{"compound": "Ruddlesden-Popper Ba4Hf3O10", "system": "(001) film at 0% biaxial strain, space group I4/mmm, the ideal Ruddlesden-Popper cell's axes a ≤ b, single domain at 0 K and fixed strain", "method": "r²SCAN+rVV10 with PBEsol's Born charges and ε∞", "remark": "not checked against measurements", "mean static permittivity": 29.4, "static permittivity normal to the film": 23.2, "static permittivity along a": 32.5, "static permittivity along b": 32.5, "static permittivity along c": 23.2}
{"compound": "Sn(N(CH₃)₂)3(SiH₃) + HN(CH₃)₂ product channel of the gas-phase Sn(N(CH₃)₂)4 + SiH₄ reaction", "method": "transition-state theory with Eckart tunneling on r²SCAN-D4//ωB97X-D3(BJ)", "remark": "not checked against measurements", "log10 of the rate constant in cm³ molecule⁻¹ s⁻¹ (100 °C, high-pressure limit)": -26.5, "log10 of the rate constant in cm³ molecule⁻¹ s⁻¹ (200 °C, high-pressure limit)": -23.5, "log10 of the rate constant in cm³ molecule⁻¹ s⁻¹ (300 °C, high-pressure limit)": -21.4, "log10 of the rate constant in cm³ molecule⁻¹ s⁻¹ (400 °C, high-pressure limit)": -20.0}
{"compound": "gallium zinc oxide (amorphous, 2 Ga per 1 Zn)", "system": "Ga atom (bonded to 4 O; 2.46 Å from the defect) at interstitial H (charge +1; as a hydroxyl; nearest metals Ga at 2.4 Å, Ga at 2.5 Å, Zn at 2.5 Å, Ga at 2.6 Å and Ga at 3.4 Å)", "method": "r²SCAN", "remark": "such values missed their lab check; a learned potential made the glass; includes a lasting rearrangement of the glass", "quadrupole coupling C_Q of ⁷¹Ga [MHz]": 8.1, "field-gradient asymmetry η": 0.82}
{"compound": "hydroxylated bixbyite Y2O3(111), with 3.1 bridging OH per nm²", "system": "C atom (in C5HF6O2; bonded to O and 2 C; one of 2 alike) of reacted hexafluoroacetylacetone (enol) (split into C5HF6O2 (on Y) and H (on O)), coverage 0.52 per nm²", "method": "PBEsol ΔSCF on r²SCAN+rVV10 geometries", "remark": "not checked against measurements; other products may be lower; less sure, as electrons probably drifted into a level that the hole pulls down", "core-level C 1s binding-energy shift (relative to C bonded to O and 2 C in gaseous Hhfac, a mean over 2 such atoms) [eV]": -2.65}
{"compound": "a 5-atom Nb cluster on α-cristobalite SiO2(101) with 4.9 single silanols per nm²", "system": "lowest form found, unreacted with the surface", "method": "GGA-PBEsol", "remark": "the same calculation in r2SCAN+rVV10 missed its lab check; may include a change of the surface itself; rests on an intact structure that is metastable against reacting with the surface; the program warned about an electronic state", "binding energy per atom against free atoms (positive if bound) [eV]": 4.85}
{"compound": "inward diffusion of N at the Ni/Si-terminated NiSi(010) surface", "system": "axes b < a < c, the most weakly bound atom of an adsorbed layer of 5.2 N atoms/nm² (3 per cell), with the others left on the surface, from its most stable site on the surface to that up to 2.15 Å deep", "method": "rev-vdW-DF2 + harmonic transition-state theory", "remark": "not checked against measurements", "log10 of the rate constant in s⁻¹ (200 °C)": -12.7, "log10 of the rate constant in s⁻¹ (300 °C)": -8.2, "log10 of the rate constant in s⁻¹ (400 °C)": -5.1}
{"compound": "amorphous oxide with a metal composition of In:Ga:Zn = 1:3:6", "system": "Zn atom (with a share of the trapped electrons; neighbours O at 1.99, 2.05 and 2.05 Å; nearest metal Zn at 2.51 Å; 4.37 Å from the defect) at interstitial H (charge -1; as a hydroxyl; nearest metals Zn at 2.5 Å, Ga at 2.5 Å, Zn at 2.5 Å, Ga at 2.7 Å and Zn at 3.0 Å)", "method": "r²SCAN", "remark": "a learned potential made the glass; metals trap two of the electrons, and in HSE06 such forms are almost never as stable as charge +1; includes a lasting rearrangement of the glass", "gain of s electrons in the atom's sphere (relative to the same atom without the defect)": 0.06}
{"compound": "amorphous oxide with a metal composition of In:Ga:Zn = 3:1:1", "system": "Ga atom (with a share of the trapped electrons; neighbours O at 1.84, 1.87 and 1.88 Å; nearest metal In at 2.60 Å; 2.95 Å from the defect) at an O vacancy holding one H (charge -1; as H on metal; the missing O was bonded to 3 In and 1 Zn; nearest metals In at 2.0 Å, Zn at 2.2 Å, In at 2.3 Å, In at 2.3 Å and Ga at 3.0 Å)", "method": "r²SCAN ΔSCF", "remark": "not checked against measurements; a learned potential made the glass; it may ionize in a larger cell; metals trap two of the electrons, and in HSE06 such forms are almost never as stable as charge +1; includes a lasting rearrangement of the glass; without the cell's charged background, about 0.2 eV higher per unit of positive charge", "core-level Ga 2p binding-energy shift (relative to its element's mean in the defect-free film) [eV]": -0.83}
{"compound": "interstitial H defect in the near-interface region of a HfO₂/SiO₂/Si₀.₇₅Ge₀.₂₅(001) stack with the Si₀.₇₅Ge₀.₂₅ strained to match Si", "system": "0.3 Å into the amorphous SiO2 from interface 4, the lower (001) face of Si0.75Ge0.25 against SiO2, bonded to 1 O at charge +1, bonded to 1 Si at charge -1", "method": "HSE", "remark": "one site in one model; shallow levels aren't counted; its depth differs with its charge", "stable charge with the Fermi level at the VBM of Si0.75Ge0.25 [e]": 1, "stable charge with the Fermi level at the CBM of Si0.75Ge0.25 [e]": -1}
{"compound": "single O atom inserted into amorphous Ru₅₀Zr₅₀", "system": "mean over cells, most stable site half filled in equilibrium with ideal triplet O2 gas", "method": "RPBE on rescaled r²SCAN geometries", "remark": "not checked against measurements; a most stable site has a host atom moved to another place, and a lower one may have been missed; a learned potential made the glass", "log10 of the gas pressure in bar (25 °C)": -132.6, "log10 of the gas pressure in bar (100 °C)": -104.1, "log10 of the gas pressure in bar (400 °C)": -53.7}
{"compound": "ordered Hf₀.₅Zr₀.₅O₂", "space_group": "Pc, monoclinic", "system": "substitutional gallium impurity at the hafnium site neighboring a substitutional gallium impurity at the hafnium site (Ga_{Hf}–Ga_{Hf}), polar orthorhombic phase, Hf and Zr in alternate (001) planes, charge -1, spin 1/2, about C1 symmetry, nucleus: O with 1 Ga at 1.90 Å, 1 Zr at 2.16 Å and 1 Hf at 2.23 Å, 2.88 Å from the atom with the most spin", "method": "r²SCAN on HSE06 geometries", "remark": "this charge is never the stable one", "quadrupole coupling eQVzz/h of ¹⁷O [MHz]": -3.85, "net spin on the atom (in its Voronoi cell) [electrons]": 0.035}
{"compound": "indium zinc oxide (amorphous, 5 In per 1 Zn)", "system": "O atom (bonded to 4 In; 3.18 Å from the defect) at an O vacancy (charge +2; the missing O was bonded to 3 In; nearest metals In at 2.3 Å, In at 2.5 Å, In at 3.0 Å, In at 3.6 Å and In at 3.7 Å)", "method": "r²SCAN", "remark": "such values missed their lab check; a learned potential made the glass; includes a lasting rearrangement of the glass", "quadrupole coupling C_Q of ¹⁷O [MHz]": 3.46, "field-gradient asymmetry η": 0.83}
{"compound": "indium gallium oxide (amorphous, 1 In per 5 Ga)", "system": "O atom (bonded to 1 In and 2 Ga; 2.96 Å from the defect) at an O vacancy with two H 3.9 and 4.1 Å away (charge 0; as two H on metals; the missing O was bonded to 3 Ga; the metals nearest to the vacant site are Ga at 2.1 Å, Ga at 2.1 Å, Ga at 2.8 Å, Ga at 2.9 Å and Ga at 2.9 Å)", "method": "r²SCAN", "remark": "such values missed their lab check; a learned potential made the glass; includes a lasting rearrangement of the glass", "quadrupole coupling C_Q of ¹⁷O [MHz]": 4.17, "field-gradient asymmetry η": 0.80}
{"compound": "the reaction MoF6* → MoF5* + F* on Si-terminated Mo3Si(110) precovered with 14.8 F per nm²", "system": "1.35 nm² cell", "method": "RPBE//rev-vdW-DF2", "remark": "the layer has a lower arrangement that the search missed; the saddle has no imaginary mode on a rigid slab; the surface itself rearranges; the layer rearranges into a higher form than its reference, and a lower one may exist; may include a further rebuilding of the surface; any barrier to entering the layer is left out", "energy of the transition state relative to the gas-phase reactant [eV]": 1.14}
{"compound": "*(CH₃)₃CNH₂ → *(CH₃)₃CNH + *H on C₆H₆*-precovered Mo(110), 1.7 C₆H₆* nm⁻²", "system": "1.75 nm² cell", "method": "rev-vdW-DF2", "N-H distance in the transition state (breaking bond) [Å]": 1.35, "magnitude of the transition state's imaginary frequency (rigid slab) [cm-1]": 1340, "net Bader charge on the adsorbate in the transition state [e]": -0.39, "zero-point correction to the forward barrier [eV]": -0.20}
{"compound": "3C-SiC", "space_group": "F-43m", "system": "C on Si's site next to C on Si's site, 3C polytype, charge +1, Cs symmetry, local vibrational mode: the 5th highest of 5, mainly a stretch of C-C, in a phonon gap", "method": "r²SCAN", "remark": "its lab check passed, but had no case like this", "harmonic wavenumber [cm-1]": 666, "harmonic wavenumber (¹³C in place of ¹²C at both of the defect's C) [cm-1]": 664}
{"compound": "ZrSSe (Se-Zr-S from the bottom) on HfSe₂ bilayer as its top layer slides from the AbC AbC into the AbC BcA stacking", "system": "sites lettered from the bottom, anions in capitals, strained to a common lattice", "method": "optB86b-vdW", "remark": "not checked against measurements", "lattice constant [Å]": 3.718, "change in the electrostatic potential step (vacuum above minus below) [mV]": 25.0, "switchable 2D polarization (half the magnitude of the change in the vertical dipole per area) [pC/m]": 0.111}
{"compound": "the reaction tmm* → CH2C(CH)CH2* + H* on Al-terminated Ni2Al3(10-11)", "system": "tmm: trimethylenemethane", "method": "harmonic transition-state theory on RPBE//rev-vdW-DF2", "log10 of the forward rate constant in s⁻¹ (200 °C)": -6.9, "log10 of the forward rate constant in s⁻¹ (300 °C)": -3.4, "log10 of the forward rate constant in s⁻¹ (400 °C)": -0.9, "log10 of the backward rate constant in s⁻¹ (300 °C, per site at unit coverages)": -1.1}
{"compound": "one O2 molecule on free-standing monolayer 1H-MoS2 with a vacancy of one Mo and three of its S neighbours (cut from the upper face)", "method": "HSE06-D3(BJ) on r²SCAN+rVV10 geometries", "remark": "r2SCAN+rVV10 missed its lab check on the few such cases measured; the defect has reconstructed, with an atom moved to another site; the molecule can also react with the sheet", "adsorption energy (in its physisorption well on the upper side, negative if bound) [eV]": -0.161}
{"compound": "diamond cubic Si", "space_group": "Fd-3m", "system": "Pd on Si's site next to interstitial H, in its lowest form at each charge", "method": "HSE", "remark": "the spin is unsure", "transition level above the valence band top at a hydrostatic volume change of -1.5% (0/-1) [eV]": 0.805, "transition level above the valence band top at a hydrostatic volume change of +1.5% (0/-1) [eV]": 0.828, "transition level above the valence band top at -2% biaxial strain in the (001) plane in the most favourable orientation (0/-1) [eV]": 0.716, "transition level above the valence band top at -1% strain under uniaxial stress along [110] in the most favourable orientation (0/-1) [eV]": 0.718, "transition level above the valence band top at +1% strain under uniaxial stress along [110] in the most favourable orientation (0/-1) [eV]": 0.805}
{"compound": "Si-F acid hydrolysis of Si(SiH₃)₃-F with H₃O⁺ (halogen-etched Si cluster model, aqueous)", "system": "4 further explicit waters, etchant at 1 mol/L, associative path", "method": "PBE0-D3(BJ)/SMD//B3LYP-D4", "remark": "this method missed its lab check; no saddle was found, so a constrained structure stands in for it; probably too high, as the hydronium must stay beside the bond", "Gibbs energy of the first transition state relative to the separated reactants (Si-O forms, 25 °C) [kJ/mol]": 76.9}
{"compound": "an O vacancy with added H near the interface of Al2O3 on 4H-SiC(0001)", "system": "0.8 Å into the amorphous Al2O3 from interface 1, the Si face, (0001), of 4H-SiC against Al2O3", "method": "HISS", "remark": "one site in one model; includes a wider rearrangement of the stack; the same calculation in HSE06 missed its lab check", "transition level above valence band of 4H-SiC (+1/-1) [eV]": 3.17}
{"compound": "the gas-phase dissociative ionization e⁻ + TaCl4(hfac) → TaCl4 + hfac⁺ (rearranged) + 2 e⁻", "system": "hfac: hexafluoroacetylacetonato", "method": "ωB97M-V//ωB97X-D3(BJ)", "remark": "not checked against measurements", "thermochemical threshold energy at 0 K [eV]": 14.10}
{"compound": "bare GaN(10-10)", "system": "one impact of a neutral 15 eV Ar atom, incident along the normal, aimed at a point 0.1 Å from the middle of the widest gap between the top atoms, on a line that passes 1.64 Å from N at the top and 1.73 Å from Ga 0.3 Å below the top, slab at 0 K, depths below the host's highest atom, negative above it", "method": "r²SCAN molecular dynamics", "remark": "one trajectory, not a mean", "kinetic energy of the slab (at 64.4 fs) [eV]": 5.04, "kinetic energy of the slab (at 84 fs) [eV]": 2.75, "kinetic energy of the slab (at 98.1 fs) [eV]": 3.07, "kinetic energy of the slab (at 112.1 fs) [eV]": 4.01, "kinetic energy of the slab (at 126.1 fs) [eV]": 4.96, "kinetic energy of the slab (at 168.2 fs) [eV]": 5.72}
{"compound": "VN", "space_group": "P6̄m2, hexagonal", "system": "vacancy-mediated yttrium diffusion, on V's site, paired with a vacancy of V, rich limits set by the pure elements or spontaneous vacancies, ignoring other compounds", "method": "RPBE on r²SCAN geometries", "remark": "the same calculation in r2SCAN missed its lab check; a structure wasn't relaxed in its final electronic state; diffusion in real samples may be far faster", "activation energy of diffusion with equilibrium vacancies (V-rich) [eV]": 5.53, "activation energy of diffusion with equilibrium vacancies (N-rich) [eV]": 3.58}
{"compound": "oxidation of the Si–Si bond in the silicon cluster model Si(SiH₃)F₂-SiH₃ by HO₂⁻ in aqueous solution", "system": "2 further explicit waters, etchant at 1 mol/L, multistep oxidation", "method": "r²SCAN-D4/SMD//B3LYP-D4", "remark": "this method missed its lab check", "Gibbs energy of the reactant complex relative to the separated reactants (25 °C) [kJ/mol]": 23.3, "Gibbs energy of the intermediate relative to the separated reactants (adduct, 25 °C) [kJ/mol]": -46.4, "Gibbs energy of the second transition state relative to the separated reactants (Si-O forms, Si-Si breaks, O-O breaks and H transfer, 25 °C) [kJ/mol]": -52.8, "Gibbs energy of the product complex relative to the separated reactants (25 °C) [kJ/mol]": -581.0}
{"compound": "gallium zinc oxide (amorphous, 1 Ga per 1 Zn)", "system": "O atom (of those within 4 Å) whose 1s level changes most at an O vacancy holding one H (charge -1; with two electrons trapped on metals)", "method": "LAK on r²SCAN geometries", "remark": "such values missed their lab check; a learned potential made the glass; some sites may ionize in a larger cell; some sites aren't minima in HSE06; some sites include a lasting rearrangement of the glass", "size of the quadrupole coupling C_Q of ¹⁷O (mean over the 3 sites where it's bonded to 3 Ga) [MHz]": 4.67, "size of the quadrupole coupling C_Q of ¹⁷O (mean over the 7 sites where it's bonded to 1 Ga and 2 Zn) [MHz]": 4.42}
{"compound": "AlN(101̄0) with all Al on-top sites singly occupied by OH and all N on-top sites by H", "system": "band of the N-H stretch of weakly hydrogen-bonded NH bonded to three Al (the higher in wavenumber of 2 such; one mode per cell) at the reacting site after the step O-H* + MoO2Cl2 → O-MoO2Cl* + HCl, 0.9 nm² cell", "method": "r²SCAN+rVV10", "remark": "not checked against measurements; the product may have lower forms", "infrared intensity (per cell, field normal to the surface) [km/mol]": 36}
{"compound": "Ru", "space_group": "P6₃/mmc, hexagonal", "system": "atomic sulfur adsorbed on the (0001) surface, unreconstructed, with the A step (close-packed, with a square microfacet), on the vicinal (01-19) surface with terraces 10.5 Å wide on average, between A and B steps in turn, one S per 8.1 Å of step", "method": "RPBE on rescaled PBEsol geometries", "remark": "the same calculation in r2SCAN+rVV10 missed its lab check", "binding energy to the step (from its best terrace site to its best step site, positive if it gathers at steps) [eV]": 0.17, "change in the step energy per length (on moving the S from the terrace to the step) [meV/Å]": -21, "log10 of the ratio of its best step site's occupancy to its best terrace site's (dilute Boltzmann estimate at 25 °C)": 2.9, "log10 of the ratio of its best step site's occupancy to its best terrace site's (dilute Boltzmann estimate at 200 °C)": 1.8, "log10 of the ratio of its best step site's occupancy to its best terrace site's (dilute Boltzmann estimate at 400 °C)": 1.3}
{"compound": "Ni₂Si", "space_group": "Pnma, orthorhombic", "system": "vacancy-mediated platinum diffusion, on Ni's site, paired with a vacancy of Ni, axes b < a < c, rich limits set by the pure elements or spontaneous vacancies, ignoring other compounds", "method": "RPBE on r²SCAN geometries", "remark": "the same calculation in r2SCAN missed its lab check; diffusion in real samples may be far faster", "activation energy of diffusion with equilibrium vacancies (Ni-rich) [eV]": 2.12, "activation energy of diffusion with equilibrium vacancies (Si-rich) [eV]": 1.35}
{"compound": "O vacancy with added 2 F near the interface of SiO2 on Si(001) (model 3)", "system": "0.3 Å into the Si from interface 1", "method": "HSE", "remark": "one site in one model", "net spin moment (charge state +2) [μB]": 0.00}
{"compound": "bare cubic TaN(100), distorted", "system": "surface Ta atom (bonded to 5 N, and to N of the adsorbate; 0.5 Å below the adsorbate-free surface's top heavy atom) beside intact adsorbed N2, coverage 0.65 per nm²", "method": "RPBE ΔSCF on r²SCAN+rVV10 geometries", "remark": "its lab check passed, but had no case like this; the thin slab distorts; the surface is metastable, as it has a lower form; the slab is probably too thin, so it may be 0.4 eV off", "core-level Ta 4f7/2 binding-energy shift (relative to the substrate's own line) [eV]": -0.24}